Computed values

Crystal	Space group	Case	Theory	Remark	Result
SrPdRuGe2	I-4m2	-	r2SCAN+rVV10	-	near-Fermi-level density of states (DOS, window half-width ≈ 0.2 eV) 0.312 states/eV per atom
LaNiGe	I41md	-	PBEsol	-	near-Fermi-level density of states (DOS, window half-width ≈ 0.2 eV) 0.745 states/eV per atom; polycrystalline shear modulus in the Voigt-Reuss-Hill approximation 32.41 GPa; polycrystalline Young's modulus (Hill) 87.54 GPa; C11 140.5 GPa; C12 69.48 GPa; C13 77.30 GPa
CaIrRuGe2	I-4m2	-	HISS	-	near-Fermi-level density of states (DOS, window half-width ≈ 0.2 eV) 0.329 states/eV per atom
WIr	P4/mmm	-	r2SCAN+rVV10	-	near-Fermi-level density of states (DOS, window half-width ≈ 0.2 eV) 0.393 states/eV per atom; mean Fermi speed 8.496 10⁵ m/s; orientationally averaged unscreened plasma frequency 7.431 eV; basal-plane Drude plasma energy ħω_p 7.709 eV; c-axis unscreened plasma energy 6.839 eV; ρ × λ (directional average) 8.224 10⁻¹⁶ Ω m²
CoNi5	P4/mmm	+1.6% [110] uniaxial strain	r2SCAN	-	near-Fermi-level density of states (DOS, window half-width ≈ 0.2 eV) 1.073 states/eV per atom; spin polarization around the Fermi energy -75.50 %; maximum site-projected spin moment 1.986 μB; strain energy Es 1.443 meV per atom; uniaxial stress σ (positive in tension) 2.650 GPa
HfTiCu	I4mm	-	r2SCAN	-	near-Fermi-level density of states (DOS, window half-width ≈ 0.2 eV) 0.514 states/eV per atom; mean Fermi speed 3.470 10⁵ m/s
YPd2Al3	P6/mmm	constrained to the YCu2Al3 lattice	LDA	-	near-Fermi-level density of states (DOS, window half-width ≈ 0.2 eV) 0.412 states/eV per atom
MoB	I41/amd	+1.6% isotropic strain within the (100) plane	HSE12	-	near-Fermi-level density of states (DOS, window half-width ≈ 0.2 eV) 0.243 states/eV per atom; strain energy Es 11.22 meV per atom; direction-averaged in-plane stress σip (positive for tension) 10.93 GPa
InGa3PSb3	P3m1	-	r2SCAN+SOC	-	near-Fermi-level density of states (DOS, window half-width ≈ 0.2 eV) 0.058 states/eV per atom
Y3Sc3CuSi2	P-62m	-	LDA	doubtful: the average over energy may be far from the value at the Fermi level itself, and can even change the other way	near-Fermi-level density of states (DOS, window half-width ≈ 0.2 eV) 1.543 states/eV per atom
Ir2Ag5	C2/m	-	r2SCAN	-	near-Fermi-level density of states (DOS, window half-width ≈ 0.2 eV) 0.729 states/eV per atom
Lu4Ir2AgAuC2	I4/mmm	[100], [001] shear strain component = +2.25%	HISS	-	near-Fermi-level density of states (DOS, window half-width ≈ 0.2 eV) 0.201 states/eV per atom; strain energy Es 1.533 meV per atom; shear stress component 1.204 GPa
Zn2SnPbSb4	I-4	-	PBEsol	-	near-Fermi-level density of states (DOS, window half-width ≈ 0.2 eV) 0.091 states/eV per atom
PdNiSi4	R-3m	-	WC	-	near-Fermi-level density of states (DOS, window half-width ≈ 0.2 eV) 0.337 states/eV per atom
Na2Rh	Fm-3m	at 3 GPa	TASK	doubtful: the run may have ended in a false, metastable or unconverged electronic or spin state	near-Fermi-level density of states (DOS, window half-width ≈ 0.2 eV) 1.332 states/eV per atom; mean Fermi speed 1.756 10⁵ m/s; maximum site-projected spin moment 0.006 μB
MgIr3	Imm2	-	PBEsol+SOC	-	near-Fermi-level density of states (DOS, window half-width ≈ 0.2 eV) 0.534 states/eV per atom; mean Fermi speed 4.702 10⁵ m/s
TaVNi6	Cmmm	+2% [100] uniaxial strain	LDA	-	near-Fermi-level density of states (DOS, window half-width ≈ 0.2 eV) 0.566 states/eV per atom
Ir2NiAgAl4	Cmmm	-	HSE06	-	near-Fermi-level density of states (DOS, window half-width ≈ 0.2 eV) 0.189 states/eV per atom; polycrystalline shear modulus in the Voigt-Reuss-Hill approximation 78.04 GPa; polycrystalline Young's modulus (Hill) 204.7 GPa; νH 0.312; vL (polycrystal) 5.331 km/s; shear sound speed (polycrystalline) 2.788 km/s
SnGeN2	P63/mmc	-	PBEsol+SOC	-	near-Fermi-level density of states (DOS, window half-width ≈ 0.2 eV) 0.087 states/eV per atom
CuGePTe	R3m	-	vdW-DF3-opt2	-	near-Fermi-level density of states (DOS, window half-width ≈ 0.2 eV) 0.331 states/eV per atom; mean Fermi speed 4.454 10⁵ m/s
Cr2MoVN4	P3m1	-	HSE06	-	near-Fermi-level density of states (DOS, window half-width ≈ 0.2 eV) 0.327 states/eV per atom; polycrystalline shear modulus in the Voigt-Reuss-Hill approximation 266.2 GPa; polycrystalline Young's modulus (Hill) 644.3 GPa; C11 671.0 GPa; C12 185.8 GPa; C13 184.0 GPa
LaIr2GeSi	I4mm	-	PBEsol	-	near-Fermi-level density of states (DOS, window half-width ≈ 0.2 eV) 0.393 states/eV per atom; polycrystalline shear modulus in the Voigt-Reuss-Hill approximation 97.99 GPa; polycrystalline Young's modulus (Hill) 243.0 GPa; C11 291.7 GPa; C12 125.2 GPa; C13 94.00 GPa
MoSi2C3	Imm2	-	LDA	-	near-Fermi-level density of states (DOS, window half-width ≈ 0.2 eV) 0.438 states/eV per atom
Zr2Nb2CB3	Cmmm	-	HSEsol	-	near-Fermi-level density of states (DOS, window half-width ≈ 0.2 eV) 0.217 states/eV per atom